At the a mean-field microkinetic model on r2SCAN+rVV10//rev-vdW-DF2 (worse than guessing on published processes) level, thermal ALD of MoSi$_2$ on Si-terminated tetragonal MoSi$_2$(112) using MoO$_2$Br$_2$ and then SiH$_2$I$_2$ (doses: 10 Pa for 2 s then 100 Pa for 10 s, with 5 s purges) (remark: this model missed its lab check; some by-products' volatility is assumed; saturation is unsure, as dense layers rebuild the surface; no growth of MoSi2, with solid SiO2 favoured; that may be false, as this functional puts deposition too far uphill) shows a net Mo atom uptake per ALD cycle at 100 °C of 0.00 atoms/nm², a net Si atom uptake per ALD cycle at 100 °C of 0.00 atoms/nm², a net Mo atom uptake per ALD cycle at 200 °C of 0.00 atoms/nm², a net Si atom uptake per ALD cycle at 200 °C of 0.00 atoms/nm², a net Mo atom uptake per ALD cycle at 400 °C of 0.00 atoms/nm² and a net Si atom uptake per ALD cycle at 400 °C of 0.00 atoms/nm². At the a mean-field microkinetic model on rev-vdW-DF2 (worse than guessing on published processes) level, molybdenum thermal ALD on the Mo(110) surface by alternating MoOCl$_4$ and CH$_3$OH pulses (doses: 10 Pa for 2 s then 100 Pa for 10 s, with 5 s purges) (remark: this model missed its lab check; saturation is unsure, as dense layers rebuild the surface; no growth of Mo, with solid MoO2 favoured; that may be false, as this functional puts deposition too far uphill) shows a net Mo atom uptake per ALD cycle at 200 °C of 0.00 atoms/nm², a net Mo atom uptake per ALD cycle at 300 °C of 0.00 atoms/nm² and a net Mo atom uptake per ALD cycle at 400 °C of 0.00 atoms/nm². At the a mean-field microkinetic model on rev-vdW-DF2 (worse than guessing on published processes) level, thermal ALD of Mo3Si on Si-terminated Mo3Si(110) from MoOCl4, then SiH2Cl2 (doses: 10 Pa for 2 s then 100 Pa for 10 s, with 5 s purges) (remark: this model missed its lab check; some by-products' volatility is assumed; saturation is unsure, as dense layers rebuild the surface; no growth of Mo3Si, with solid SiO2 favoured; that may be false, as this functional puts deposition too far uphill; the amount may depend on the film's assumed reach) shows a net Mo atom uptake per ALD cycle at 200 °C of 0.00 atoms/nm² and a net Si atom uptake per ALD cycle at 200 °C of 0.0072 atoms/nm².